First-principles data

r²SCAN+rVV10 run on monoclinic C7H5BrO2 (P2_1, monoclinic) finished: harmonic average of the effective mass of holes over crystal directions = 2.292 m_0
GAM run on monoclinic Ag4Sn (C2/m, monoclinic), +3.6% biaxial strain in the (100) plane, other dimensions held finished: density of states within about 0.2 eV of the Fermi energy = 0.309 states/eV per atom
TASK run on tetragonal YMn2C2 (I4/mmm, tetragonal), spins ferromagnetic finished: magnetization M = 0.53 μB per atom
HSE06 run on Ba3Pb2Nb4O15 (P3m1) finished: ρ = 7.119 g/cm³, mean nearest-neighbour distance = 2.061 Å, lattice constant a = 5.754 Å, c = 11.70 Å